Computed values

Within r2SCAN, Pt12Ga3Si (space group P4/mmm) is found to have a density of states at the Fermi level of 0.53 per eV per atom.
Pd9Au2Bi (space group No. 123) was studied in r2SCAN, where its density of states at the Fermi level equals 0.75 per eV per atom.
Within r2SCAN, Cu3SnS4 (space group No. 121) is found to have a density of states at the Fermi level of 0.48 per eV per atom.
Hf4TiPd (space group No. 123) was studied in r2SCAN, where its density of states at the Fermi level equals 1.06 per eV per atom.
WCoP (space group No. 189) was studied in r2SCAN, where its density of states at the Fermi level equals 0.64 per eV per atom.
Within r2SCAN, Cu15Zn4Ge (space group No. 123) is found to have a density of states at the Fermi level of 0.29 per eV per atom.
NaPd3Ge2 (space group No. 74) was studied in r2SCAN, where its density of states at the Fermi level equals 0.20 per eV per atom.
Mg6Ni (space group No. 2) was studied in r2SCAN, where its density of states at the Fermi level equals 0.31 per eV per atom.
Ag2ZnCl5 (space group C2/c) was studied in r²SCAN+rVV10, where its density of states at the Fermi level equals 0.53 per eV per atom.
Hf3MnCo2 (space group No. 123) was studied in r2SCAN, where its density of states at the Fermi level equals 0.50 per eV per atom.
Within r2SCAN, MnN (space group Pmmn) is found to have a density of states at the Fermi level of 0.35 per eV per atom.
Within r2SCAN, Ti4RuS8 (space group C2/m) is found to have a density of states at the Fermi level of 0.41 per eV per atom.
Within r2SCAN, Sc3Mg3CuGe2 (space group No. 189) is found to have a density of states at the Fermi level of 0.29 per eV per atom.
Within r2SCAN, CrRh3Zn2 (space group Cmmm) is found to have a density of states at the Fermi level of 0.32 per eV per atom.
Cr3Mn (space group No. 123) was studied in r2SCAN, where its density of states at the Fermi level equals 0.47 per eV per atom.
Within r2SCAN, CrNi9Cu2 (space group No. 123) is found to have a density of states at the Fermi level of 0.72 per eV per atom.
Within r2SCAN, NbNiIr (space group No. 194) is found to have a density of states at the Fermi level of 0.21 per eV per atom.
La12Ga9Ge11 (space group No. 38) was studied in r2SCAN, where its density of states at the Fermi level equals 0.37 per eV per atom.
Within r2SCAN, Y4SiS3 (space group No. 139) is found to have a density of states at the Fermi level of 0.31 per eV per atom.
SrCu2Sb2O4Se2 (space group I4/mmm) was studied in r²SCAN+rVV10, where its density of states at the Fermi level equals 0.30 per eV per atom.
Within r2SCAN, TbPtGa (space group Pnma) is found to have a density of states at the Fermi level of 0.50 per eV per atom.
Within r2SCAN, Mg3Ag2Al (space group P4/mmm) is found to have a density of states at the Fermi level of 0.26 per eV per atom.
Within r2SCAN, Hf2NiPtCu2Al2 (space group P-4m2) is found to have a density of states at the Fermi level of 0.36 per eV per atom.
ordered Ta0.5Nb0.5Ir3 (space group No. 123) was studied in r2SCAN, where its density of states at the Fermi level equals 0.28 per eV per atom.